First-principles data

Formula & Method & Remark & Thermochemical reaction threshold ΔE(0 K) [eV] \\
\hline
electron-impact fragmentation of Si(O)HBr gas into the cation SiOBr⁺ and the atomic anion H⁻ & r2SCAN-D4//ωB97X-D3(BJ) & not checked against measurements & 11.79 \\
gas-phase dissociative ionization e⁻ + SnH2(tBu) → SnH(tBu)⁺ + H + 2 e⁻ & PBE0-D3(BJ)//ωB97X-D3(BJ) & not checked against measurements & 9.29 \\